First-principles data

With r2SCAN+D3(BJ), we obtain for a two-dimensional crystal of Sb4SeTe5 (space group C2/m, No. 12) (layer count 2) an average nearest-neighbour interatomic distance of 2.996 Å, a separation of the outermost nuclei along the surface normal of 17.65 Å and a mean layer spacing of 10.29 Å.
With DFT-PBE, we obtain for the (010) surface of ZrTiSi2 (space group Pmc21) (10.4 Å film) an average nearest-neighbour interatomic distance of 2.527 Å, a slab thickness between the outermost nuclei of 9.336 Å and a min. internuclear distance of 2.391 Å.
With DFT-PBEsol, we obtain for the (10-10) surface of Pt2Si (space group P-62m) (5.6 Å film) an average nearest-neighbour interatomic distance of 2.377 Å, a slab thickness between the outermost nuclei of 4.053 Å and a min. internuclear distance of 2.360 Å.
Calculations on the (11-20) surface of Ga2AlPAs2 (space group P3m1, No. 156) (6.0 Å thick film) with DFT-PBE yield an average nearest-neighbour interatomic distance of 2.417 Å, a slab thickness between the outermost nuclei of 4.572 Å and a min. internuclear distance of 2.338 Å.
With DFT-PBE, we obtain for the (010) surface of TaWMo (space group Cmmm) (6.8 Å film) an average nearest-neighbour interatomic distance of 2.752 Å, a slab thickness between the outermost nuclei of 4.489 Å and a min. internuclear distance of 2.743 Å.
Calculations on the (100) surface of Ge2SiC (space group Pmn21, No. 31) (6.2 Å thick film) with DFT-PBEsol yield an average nearest-neighbour interatomic distance of 2.019 Å, a slab thickness between the outermost nuclei of 4.545 Å and a min. internuclear distance of 1.772 Å.
With DFT-PBEsol, we obtain for the (110) surface of CuTe (copper monotelluride) (space group Fm-3m, No. 225) (3.8 Å thick film) an average nearest-neighbour interatomic distance of 2.540 Å, a slab thickness between the outermost nuclei of 2.096 Å and a min. internuclear distance of 2.540 Å.
With DFT-PBE, we obtain for the (010) surface of Ba2LaTaO6 (space group C2/m, No. 12) (9.2 Å thick film) an average nearest-neighbour interatomic distance of 2.169 Å, a slab thickness between the outermost nuclei of 8.641 Å and a min. internuclear distance of 1.885 Å.
With DFT-r2SCAN, we obtain for the (010) surface of In2GaAlP4 (space group Cm, No. 8) (8.0 Å thick film) an average nearest-neighbour interatomic distance of 2.389 Å, a slab thickness between the outermost nuclei of 6.620 Å and a min. internuclear distance of 2.318 Å.
With DFT-PBE, we obtain for Hf3ZrO8 (space group I-42m) (remark: doubtful) an average nearest-neighbour interatomic distance of 2.064 Å.
With DFT-PBEsol, we obtain for the (001) surface of W2C (ditungsten carbide) (space group Pbcn, No. 60) (10.4 Å thick film) an average nearest-neighbour interatomic distance of 2.080 Å, a slab thickness between the outermost nuclei of 8.947 Å and a min. internuclear distance of 2.056 Å.
Calculations on the (100) surface of RuCoGeSi (space group P21, No. 4) (13.9 Å thick film) with DFT-PBEsol yield an average nearest-neighbour interatomic distance of 2.326 Å, a slab thickness between the outermost nuclei of 12.87 Å and a min. internuclear distance of 2.261 Å.
Calculations on the (010) surface of TiPdSi2 (space group Pmc21, No. 26) (4.8 Å thick film) with DFT-PBE yield an average nearest-neighbour interatomic distance of 2.444 Å, a slab thickness between the outermost nuclei of 3.966 Å and a min. internuclear distance of 2.390 Å.
Calculations on the (11-20) surface of InAuNiSn (space group P3m1) (4.2 Å film) with DFT-PBE yield an average nearest-neighbour interatomic distance of 2.585 Å, a slab thickness between the outermost nuclei of 3.163 Å and a min. internuclear distance of 2.572 Å.
Calculations on the (100) surface of CoNi3 (space group I4/mmm) (3.5 Å film) with DFT-PBEsol yield an average nearest-neighbour interatomic distance of 2.352 Å, a slab thickness between the outermost nuclei of 1.724 Å and a min. internuclear distance of 2.345 Å.
Calculations on a two-dimensional crystal of WMoS2Se2 (space group Cm, No. 8) (layer count 5) with r2SCAN+D3(BJ) yield an average nearest-neighbour interatomic distance of 2.442 Å, a separation of the outermost nuclei along the surface normal of 28.94 Å and a mean layer spacing of 6.395 Å.
Calculations on the (11-20) surface of Sn2STe (space group R-3m, No. 166) (4.3 Å thick film) with DFT-PBEsol yield an average nearest-neighbour interatomic distance of 2.696 Å, a slab thickness between the outermost nuclei of 2.068 Å and a min. internuclear distance of 2.612 Å.
With DFT-PBE, we obtain for the (10-10) surface of MnFeTe2 (space group P-3m1, No. 164) (7.2 Å thick film) an average nearest-neighbour interatomic distance of 2.569 Å, a slab thickness between the outermost nuclei of 5.986 Å and a min. internuclear distance of 2.487 Å.
Calculations on the (0001) surface of CoAlO3 (space group R-3, No. 148) (4.3 Å thick film) with DFT-PBEsol yield an average nearest-neighbour interatomic distance of 1.761 Å, a slab thickness between the outermost nuclei of 2.712 Å and a min. internuclear distance of 1.730 Å.
With r2SCAN+rVV10, we obtain for a two-dimensional crystal of PbBr2 (lead bromide) (space group P3m1, No. 156) (layer count 4) an average nearest-neighbour interatomic distance of 3.041 Å, a separation of the outermost nuclei along the surface normal of 22.13 Å and a mean layer spacing of 6.261 Å.
With DFT-PBEsol, we obtain for the (11-20) surface of Ga2NAs (space group P3m1, No. 156) (5.4 Å thick film) an average nearest-neighbour interatomic distance of 2.092 Å, a slab thickness between the outermost nuclei of 4.594 Å and a min. internuclear distance of 1.847 Å.
Calculations on a two-dimensional crystal of beta-triniobium octabromide (1L nanosheet) with PBE+D3(BJ) yield an average nearest-neighbour interatomic distance of 2.625 Å, a separation of the outermost nuclei along the surface normal of 3.746 Å and a cell length a of 7.061 Å.
With DFT-PBEsol, we obtain for the (010) surface of Ti2AlSi3 (space group Amm2, No. 38) (3.6 Å thick film) an average nearest-neighbour interatomic distance of 2.505 Å, a slab thickness between the outermost nuclei of 4.065 Å and a min. internuclear distance of 2.398 Å.
With DFT-PBEsol, we obtain for the (11-20) surface of MgBC (space group P-6m2, No. 187) (8.5 Å thick film) an average nearest-neighbour interatomic distance of 1.863 Å, a slab thickness between the outermost nuclei of 8.267 Å and a min. internuclear distance of 1.533 Å.
With PBE+D3(BJ), we obtain for a two-dimensional crystal of LaYC2I2 (space group Cm, No. 8) (layer count 2) an average nearest-neighbour interatomic distance of 2.302 Å, a separation of the outermost nuclei along the surface normal of 17.74 Å and a mean layer spacing of 10.56 Å.
With DFT-PBEsol, we obtain for the (101) surface of tetragonal BaNi2As2 (space group I4/mmm, No. 139) (3.8 Å thick film) an average nearest-neighbour interatomic distance of 2.428 Å, a slab thickness between the outermost nuclei of 2.747 Å and a min. internuclear distance of 2.258 Å.
With DFT-r2SCAN, we obtain for the (110) surface of CdO (cadmium oxide) (space group F-43m, No. 216) (7.2 Å thick film) an average nearest-neighbour interatomic distance of 2.137 Å, a slab thickness between the outermost nuclei of 5.445 Å and a min. internuclear distance of 2.091 Å.
Calculations on the (010) surface of NaCdSb (space group Pnma, No. 62) (9.4 Å thick film) with DFT-r2SCAN yield an average nearest-neighbour interatomic distance of 2.940 Å, a slab thickness between the outermost nuclei of 7.393 Å and a min. internuclear distance of 2.788 Å.
With DFT-PBEsol, we obtain for a (100)-oriented slab of CrO2 (chromium dioxide) (about 9 Å thick, with selenium in place of the outermost oxygen) an average nearest-neighbour interatomic distance of 1.920 Å, a separation of the outermost nuclei along the surface normal of 9.989 Å and a nearest-neighbor distance between a substituted site and the rest of the film of 2.411 Å.
Calculations on the (001) surface of AlCu (space group C2/m) (4.3 Å film) with DFT-PBE yield an average nearest-neighbour interatomic distance of 2.440 Å, a slab thickness between the outermost nuclei of 2.522 Å and a min. internuclear distance of 2.440 Å.
Calculations on the (110) surface of Cu2InAl3 (space group Fmm2, No. 42) (6.5 Å thick film) with DFT-PBEsol yield an average nearest-neighbour interatomic distance of 2.536 Å, a slab thickness between the outermost nuclei of 5.219 Å and a min. internuclear distance of 2.452 Å.
Calculations on the (111) surface of NiCu2 (space group Fm-3m, No. 225) (9.5 Å thick film) with DFT-PBE yield an average nearest-neighbour interatomic distance of 2.344 Å, a slab thickness between the outermost nuclei of 7.363 Å and a min. internuclear distance of 2.287 Å.